{"formula": "an O vacancy with added 2 F near the interface of orthorhombic Hf0.5Zr0.5O2(100) on amorphous Al2O3", "case": "0.0 Å into the amorphous Al2O3 from interface 1", "xc": "HISS", "remark": "one site in one model; shallow levels aren't counted; includes a wider rearrangement of the stack", "stable charge state with the Fermi level at the VBM of orthorhombic Hf0.5Zr0.5O2 [e]": 2, "equilibrium defect charge state for EF at the orthorhombic Hf0.5Zr0.5O2 CBM [e]": -2}
{"formula": "interface-adjacent O vacancy for o-Hf0.5Zr0.5O2(100) on a-SiO2", "case": "in o-Hf0.5Zr0.5O2, 1.8 Å away from interface 1", "xc": "hybrid DFT (HSE06)", "remark": "one site in one model; shallow levels aren't counted; the defect moves or rebonds away from this site", "stable charge state with the Fermi level at the VBM of orthorhombic Hf0.5Zr0.5O2 [e]": 2, "equilibrium defect charge state for EF at the orthorhombic Hf0.5Zr0.5O2 CBM [e]": -2}